We ran DFT (PBEsol) on Ni2AuAlSb2 (R3m) and found that its calculated E_gap is 0.00 eV. We ran r2SCAN meta-GGA on Sc2Pb4NbBiO12 (Pmm2) and found that its density ρ is 8.232 g/cm3, its mean NN distance is 2.082 Å, its unit cell dimension a is 5.862 Å, its cell parameter along the b axis is 8.201 Å, its c is 5.928 Å and its mean nearest-neighbour (NN) distance of niobium for a coordination number of 4 is 1.935 Å.